Within DFT (PBE), aluminum replacing silicon (Al$_\text{Si}$) in LuScSi$_{2}$O$_{7}$ [C2, No. 5] (1 of 8 replaced) is found to have a net spin moment of the cell of 0.981 μB and a largest spin moment on one atom of 0.350 μB. Within rev-vdW-DF2, an isolated sheet of Hf$_{3}$Se$_{5}$S [P31m, No. 157] (2L) is found to have an electron affinity of 5.21 eV. Within DFT (PBE), Sb substituting for Se (site 3 of 3) in Cu2SSe [P3m1] (11.1% Sb) is found to have a density of states within about 0.4 eV of the Fermi level of 0.360 states/eV per atom. The (11-20) surface of Mg2HgZnTe4 [R3m] (4.6 Å film) was studied in PET-MAD-S 1.6 (machine-learned potential), where its surface energy equals 0.26 J/m². Within DFT (PBE), the (11$\bar{2}$0) surface plane of NbVN$_{2}$ [P3m1, No. 156] (film thickness 4.6 Å) is found to have a work function of 3.40 eV. Within vdW-DF2, the (11$\bar{2}$0) surface plane of Ga$_{2}$AsSb [P3m1, No. 156] (film thickness 8.4 Å) is found to have an ionization potential of 5.01 eV. The (100) surface plane of MgZn$_{2}$O$_{3}$ [C2/m, No. 12] (film thickness 13.4 Å) was studied in rigid-ion Morse (force field), where its surface energy equals 1.96 J/m². Within DFT-LDA, a neutral oxygen-site vacancy (V$_\text{O}$) (site 2 of 3) in WTi$_{3}$O$_{8}$ [Cmmm, No. 65] (24-atom supercell, referenced to the pure elements) (remark: doubtful: it includes the strain energy of another functional's geometry) is found to have a formation energy of 5.85 eV. Within DFT (PBEsol), the (100) surface plane of SiO$_{2}$ (silicon dioxide) [P2$_{1}$, No. 4] (film thickness 4.4 Å) is found to have a mean distance to the nearest neighbour of 1.633 Å, a distance between the film's outermost nuclei of 2.276 Å and a shortest distance between two atoms of 1.613 Å. Within DFT (PBE), neutral boron at an interstitial site (B$_\text{i}$) in PtPdSi$_{2}$ [Pmc2$_{1}$, No. 26] (32-atom simulation cell) is found to have a largest shift of a host atom of 1.000 Å. Within DFT (PBEsol), the (001) surface of LiFeO2 [I41/amd] (8.1 Å film) is found to have a mean distance to the nearest neighbour of 1.980 Å, a distance between the film's outermost nuclei of 6.374 Å and a shortest distance between two atoms of 1.959 Å. Within DFT (PBE), Pb$_{3}$CdS$_{4}$ [R$\bar{3}$m, No. 166] is found to have a formation energy of -0.52 eV per atom. Ga$_{3}$PAsSb [Imm2, No. 44] was studied in DFT (PBEsol), where its lattice constant a equals 4.057 Å, its lattice constant b equals 4.058 Å and its lattice constant c equals 17.20 Å. The (110) surface of ZrTiSi4 [C2/m] (7.0 Å film) was studied in DFT (PBE), where its density of states within about 0.2 eV of the Fermi level equals 0.450 states/eV per atom. Within PET-MAD-S 1.6 (machine-learned potential), molybdenum replacing hafnium (Mo$_\text{Hf}$) in HfZr [P$\bar{6}$m2, No. 187] (1 of 18 replaced) is found to have a substitution energy of 1.16 eV. Within DFT (PBE), Lu$_{2}$O$_{3}$ (lutetium(III) oxide) [R$\bar{3}$c, No. 167] (remark: doubtful: it includes the strain energy of another functional's geometry) is found to have a formation energy of -3.50 eV per atom. In experiments on Lu2O3 (cubic, Ia-3), the formation enthalpy is -1878.2 kJ/mol (298 K). Within PBE+D3(BJ), an isolated sheet of InGaSe$_{2}$ [P$\bar{3}$m1, No. 164] (1 layer thick) (remark: doubtful) is found to have an ionization potential of 6.05 eV. An isolated sheet of Bi$_{4}$SSe$_{3}$Te$_{2}$ [C2/m, No. 12] (2L) was studied in PBE+D3(BJ), where its calculated smallest direct gap equals 0.453 eV. Aluminum replacing germanium (Al$_\text{Ge}$) in a sheet of GeSe$_{2}$ (germanium diselenide) (doped with 25% aluminum) was studied in DFT (PBE), where its work function equals 5.22 eV. Within DFT-LDA, the (111) surface of YB6 [Pm-3m] (4.7 Å film) (remark: doubtful) is found to have a work function of 4.83 eV. Measurements on YB6 (Pm-3m) find a work function of 2.2 eV (apparent (Richardson) work function, thermionic emission). Cadmium replacing gold (Cd$_\text{Au}$) (2-fold site) in Au$_{2}$P$_{3}$ [C2/m, No. 12] (1 of 12 replaced) was studied in PET-MAD-S 1.6+D3(BJ) (machine-learned potential), where its substitution energy equals 0.10 eV. TaNb$_{2}$VO$_{8}$ [C222, No. 21] was studied in LAK, where its density of states within about 0.4 eV of the Fermi level equals 0.275 states/eV per atom, its spin polarisation near the Fermi level equals -39.63 % and its largest spin moment on one atom equals 2.261 μB. Within DFT (r2SCAN), the (010) surface plane of InGa$_{3}$AsPSb$_{2}$ [Cm, No. 8] (film thickness 6.3 Å) is found to have an ionization potential of 5.04 eV. The (100) surface plane of Mg$_{3}$Zn$_{2}$O$_{5}$ [C2/m, No. 12] (film thickness 4.3 Å) was studied in PBE+U (remark: doubtful: it includes the strain energy of another functional's geometry), where its surface energy equals 2.49 J/m². Oxygen replacing phosphorus (O$_\text{P}$) in CdTiPAs [R3m, No. 160] (doped with 12.5% oxygen) was studied in DFT (PBEsol), where its calculated widest gap near the Fermi level equals 0.499 eV and its calculated gap between filled and empty levels equals 0.000 eV. A neutral tantalum-site vacancy (V$_\text{Ta}$) in HfTaC$_{2}$ [R$\bar{3}$m, No. 166] (28-atom supercell, referenced to the pure elements) was studied in MACE-MPA-0 (machine-learned potential), where its formation energy equals 5.83 eV. Within DFT (r2SCAN), the (11$\bar{2}$0) surface plane of PtSeTe [P3m1, No. 156] (film thickness 7.8 Å) (remark: doubtful: it includes the strain energy of another functional's geometry) is found to have a surface energy of 0.92 J/m². Within DFT (PBEsol), ZnCdHg10Te12 [P1] is found to have a formation energy of -0.13 eV per atom. A sheet of HfPtS4 [P2/m] (2 layers) was studied in hybrid DFT (HSE06) (remark: doubtful: the cells may differ in a second way, such as a distortion that only some of them made, so their differences needn't come from the stated change), where its ionization potential equals 6.63 eV. An isolated sheet of Zr$_{4}$N$_{4}$Cl$_{3}$Br was studied in DFT (PBE), where its hole mass (harmonic mean over directions) equals 0.470 m_e. The (010) surface plane of WMo [Cmmm, No. 65] (film thickness 8.9 Å) was studied in DFT (PBEsol), where its surface energy equals 3.31 J/m². The (110) surface of zinc-blende BP [F-43m] (6.4 Å film) was studied in SCAN (remark: doubtful: it includes the strain energy of another functional's geometry), where its surface energy equals 2.18 J/m².